Computed values

gas-phase ligand exchange PtH(MeCp)(CH3)2 + SiH4 → PtH2(MeCp)(CH3) + SiH3CH3 by ωB97X-D3(BJ) → r(Pt–H) for the bond formed in the first product 1.55 angstrom, Pt-H Mayer BO (bond formed, product 1) 0.87, Hirshfeld charge q(Pt) in the first product 0.34 e, newly formed Si–C bond distance in product 2 1.87 angstrom, Mayer bond order of the second product's new silicon–carbon bond 1.10, q(Si) (Hirshfeld, second product) 0.31 e